* AlN(101̄0) with 1 ML of OH on Al and 1 ML of H on N (1 ML = one per top-layer atom of that element), Al atom (bonded to 3 Cl, and to O of the surface) of intact adsorbed AlCl3, adsorbate coverage of 1.08 per nm²: r²SCAN ΔSCF on r²SCAN+rVV10 geometries (remark: its lab check passed, but had no case like this; the surface is metastable, as it has a lower form; a bond of the surface opens) XPS chemical shift of Al 2p3/2 from the substrate component 0.66 eV, initial-state contribution to the Al 2p3/2 core-level shift relative to the substrate peak -0.01 eV, relaxation contribution to the Al 2p3/2 chemical shift with respect to the substrate peak 0.67 eV
* α-Al₂O₃(0001) with mixed termination after chlorination, 5.1 terminal Cl and 5.1 bridging OH per square nanometre, surface Al atom (bonded to 5 O; 4.1 Å below the adsorbate-free surface's top heavy atom) beside the adsorbed product of the step O-H* + SiH(NMe2)3 → O-SiH(NMe2)2* + HNMe2, adsorbate coverage of 0.73 per nm²: PBEsol ΔSCF on r²SCAN+rVV10 geometries (remark: its lab check passed, but had no case like this; the product may have lower forms) XPS chemical shift of Al 2p3/2 from the substrate component 0.15 eV
* α-cristobalite SiO₂(101) slab with single (Q3) silanols at a coverage of 4.9 nm⁻², Al atom (in C4H10AlO3; bonded to O and C, and to 2 O of the surface) of the adsorbed product of the step O-AlEt2* + O3 → O-AlEt(OOOEt)* (earlier: AlEt3 monomer binds at O-H and loses Et as C2H6), adsorbate coverage of 0.61 per nm²: HSE06 ΔSCF on r²SCAN+rVV10 geometries (remark: not checked against measurements; the product may have lower forms) Al 2p3/2 binding energy shift with respect to Al bound to 3 C in gas-phase triethylaluminum 0.56 eV
* bare (111)-oriented copper surface, Al atom (in CH3Al; bonded to C, and to 3 Cu of the surface) of the adsorbed product of the step AlMe2* → AlMe* + Me* (earlier: AlMe3 monomer dissociates at its bond to Me), adsorbate coverage of 1.14 per nm²: RPBE ΔSCF on r²SCAN+rVV10 geometries (remark: not checked against measurements; the product may have lower forms) core-level Al 2p3/2 binding-energy shift (relative to Al bonded to 3 C in gaseous AlMe3, after adding the adsorbate-free surface's work function) -1.94 eV